First-principles data

compound & space group & system & functional & remark & result \\
\hline
InGaZnO4 (R3m) with Sb on 11.1% of the Zn sites (1.4×10²¹ cm⁻³) & - & crystal with Ga and Zn in separate layers, periodic array of neutral dopants, at the undoped r2SCAN lattice, site symmetry m, no spin-orbit coupling & HSE06 on r2SCAN geometries & not checked against measurements & calculated host E$_g$ without dopants 2.995 eV \\
monoclinic Hf$_{0.5}$Zr$_{0.5}$O$_2$, space group P21/c, doped with silver (6.25% of cation sites) and containing 4.69% compensating oxygen vacancies & - & zero external stress, random alloy modelled by one Hf$_{15}$Zr$_{15}$Ag$_2$O$_{61}$ SQS & r2SCAN+rVV10 & - & effective coordination number (ECN) of O 3.3; average first-shell bond length of O 2.127 Å \\
gaseous CH2FCF3 & - & name: 1,1,1,2-tetrafluoroethane & binary-encounter-Bethe (BEB) theory on G0W0 levels//ωB97X-D3(BJ) & not checked against measurements & k$_{ion}$ (Maxwellian electrons, k$_{BT}$ = 2 eV) 1.9e-17 m³/s; k$_{ion}$ (Maxwellian electrons, k$_{BT}$ = 3 eV) 3.3e-16 m³/s; k$_{ion}$ (Maxwellian electrons, k$_{BT}$ = 5 eV) 3.9e-15 m³/s; k$_{ion}$ (Maxwellian electrons, k$_{BT}$ = 10 eV) 3.3e-14 m³/s \\
N$_2$H$_4$ on hydroxyl-covered monoclinic HfO$_2$ ($\bar{1}$11) with μ1-OH, bridging OH and H$_2$O densities of 2.3, 2.3 and 2.3 nm⁻², respectively & - & undissociated, 0.76 molecules/nm² & r2SCAN+rVV10 & - & shortest bond length between an N atom of the adsorbate and an Hf atom of the surface 2.36 Å; minimum H-bond length, adsorbate N-H···O (H···acceptor distance) 1.99 Å; largest change in N–H bond distance upon adsorption 0.009 Å; largest change in d(N–N) from the free to the adsorbed molecule 0.006 Å \\
reaction Ir(EtCp)(cod)* + H* → Ir(cod)* + EtCpH* on Ir(211) precovered with 5.5 H per nm² & - & 1.82 nm² cell, EtCpH: 1-ethylcyclopentadiene, cod: 1,5-cyclooctadiene & harmonic transition-state theory on RPBE//rev-vdW-DF2 & an adsorbate's ring lies on the surface, and has nearly left its metal; the barrier may be far too high, as the path may not begin at the reactant's lowest pose; the barrier may be too low, as DFT didn't follow the whole path; only an estimate, as no saddle converged; may be too fast, as any rise to the separated fragments isn't counted & 200 °C forward rate constant per site at unit coverages, log10(k/s⁻¹) 1.4; 300 °C forward rate constant per site at unit coverages, log10(k/s⁻¹) 4.0; 400 °C forward rate constant per site at unit coverages, log10(k/s⁻¹) 5.8 \\
O vacancy complexed with 2 H near the Al$_2$O$_3$/As-terminated In$_{0.5}$Ga$_{0.5}$As(001) heterointerface & - & interface 1 (upper In$_{0.5}$Ga$_{0.5}$As(001), As-terminated, against Al$_2$O$_3$) + 1.0 Å into a-Al$_2$O$_3$ & HSE06 & one site in one model; one charge is only metastable; the glass itself may hold the carrier; includes a wider rearrangement of the stack; this method missed its lab check & (0/-1) charge transition level above the VBM of In$_{0.5}$Ga$_{0.5}$As 1.31 eV; (0/-2) charge transition level above the VBM of In$_{0.5}$Ga$_{0.5}$As 0.78 eV \\
wurtzite GaN with Mg on 6.25% of the cation sites and W on 2.08% of the cation sites & - & stress-free, one quasi-random Ga44Mg3WN48 cell, lowest unconstrained path found for polarization reversal in 48 formula units & HSE06 on r2SCAN+rVV10 geometries & - & calculated energy gap (at the transition state) 2.66 eV \\
amorphous Ga-Zn oxide (Ga:Zn = 5:1) & - & O atom (neighbours Ga at 1.83 Å (which has 4 O), Ga at 1.87 Å (5 O), Ga at 1.88 Å (4 O)), defect-free, quenched sample 4 & LAK ΔSCF on r2SCAN geometries & not checked against measurements; a learned potential made the glass & E$_B$(O 1s) − ⟨E$_B$(O 1s, defect-free film)⟩ 0.44 eV \\
SiGe:O (F-43m, [O] = 1.5×10²¹ cm⁻³, 6.25% of the Si sublattice) & - & ordered alloy, periodic array of neutral dopants, at the undoped r2SCAN lattice, site symmetry mm2, no spin-orbit coupling & TASK on r2SCAN geometries & not checked against measurements; the host is distorted throughout the cell; another form is close in energy, and other methods may prefer it; other states lie between the host-like edges & calculated E$_g$(doped) − E$_g$(undoped), taken between host-like band edges 0.520 eV \\
RhAl (rhodium aluminide) & No. 221 & Ir substituting for Rh & RPBE on r2SCAN geometries & not checked against measurements & solution energy of Ir relative to bulk Ir and bulk Rh 0.27 eV \\
ordered Hf$_{0.5}$Zr$_{0.5}$O$_2$ & No. 7 & vacancy–Ta defect pair ($\mathrm{V_{O}}$–$\mathrm{Ta_{Hf}}$), polar orthorhombic phase, Hf and Zr in alternate (001) planes, charge -2, spin 1/2, on the O site with 1 Hf and 2 Zr at a mean 2.11 Å, about C1 symmetry, nucleus: O with 1 Hf at 2.05 Å, 1 Ta at 2.12 Å and 1 Zr at 2.15 Å, 2.12 Å from the atom with the most spin & HSE06 & the sign means little, as η is near 1 & ¹⁷O C$_Q$ -2.06 MHz; electric field gradient asymmetry parameter 0.94 \\
elementary step N$_2$O* → N$_2$* + O* on CH$_2$CHCH$_2$-covered Rh(111) with 3.0 preadsorbed CH$_2$CHCH$_2$ per nm² & - & 1.01 nm² surface supercell & harmonic transition-state theory on rev-vdW-DF2 & this method missed its lab check on clean surfaces' barriers; no saddle was found on the path & log10 of the reverse rate coefficient in s⁻¹ per surface site at 300 °C, for unit coverages of the reacting species -7.4; common logarithm of the reaction probability per surface collision from the gas phase at 300 °C, layer blocking not included 0.0 \\